Calculated properties

formula & space group & case & theory & result & observed \\
\hline
AlGa$_2$ & No. 123 & - & PBEsol+D3(BJ) & electronic density of states near the Fermi level (within about 0.4 eV) 0.392 states/eV per atom & - \\
tetragonal rutile O$_2$Sn & - & - & HSE & calculated band gap 2.9 eV & band gap 3.5 eV (n-type electrode) \\
FeMg$_6$O$_8$V & No. 123 & neutral antisite vanadium on the magnesium sublattice (site 3 of 3), 32 atoms/cell & GGA-PBEsol & electronic density of states near the Fermi level (within about 0.4 eV) 0.298 states/eV per atom; DOS spin polarization near E$_F$ -0.04 %; net magnetic moment of the simulation cell (spin only) 14.73 Bohr magnetons; largest on-site spin moment 3.113 Bohr magnetons & - \\
Au$_2$BaCaMg & No. 119 & - & r²SCAN+SOC & electronic density of states near the Fermi level (within about 0.4 eV) 0.577 states/eV per atom & - \\
BaSbSe2F & P21/c & sheet, 2 layers & EV93 & electron affinity χ 3.7 eV & - \\
Cu$_6$TaTi$_2$ & No. 191 & - & MS-B86bl & electronic density of states near the Fermi level (within about 0.4 eV) 0.532 states/eV per atom & - \\
CoF$_2$O$_6$S$_2$ & No. 147 & nanosheet, 1L & HSE & electron affinity χ 3.3 eV & - \\
MoSeTe$_3$Zr & No. 156 & neutral vacancy on the molybdenum sublattice (VMo), 24 atoms/cell & r²SCAN+rVV10 & mean outward displacement of first-shell atoms from the defect site 0.007 Å; largest displacement of a host atom 0.132 Å & - \\
Pt$_2$SrZr & No. 123 & - & HISS & calculated band gap 0.0 eV & - \\
AgPdSc & No. 107 & - & HSE & electronic density of states near the Fermi level (within about 0.2 eV) 0.501 states/eV per atom; mean Fermi speed 5.152 10⁵ m/s & - \\
NbSe$_2$Te$_2$Zr & No. 10 & - & r²SCAN+D3(BJ) & length of lattice vector a 6.449 Å; length of lattice vector b 3.695 Å; unit-cell edge length c 6.604 Å & - \\
CdCu$_2$S$_2$SiTe$_2$ & No. 5 & substitutional bromine on the tellurium site (BrTe), 1 of 8 replaced & r²SCAN & length of lattice vector a 12.27 Å; length of lattice vector b 5.819 Å; unit-cell edge length c 5.787 Å; mean distance between the dopant and its 4 nearest neighbours 2.739 Å; change in average atomic volume 0.354 % & - \\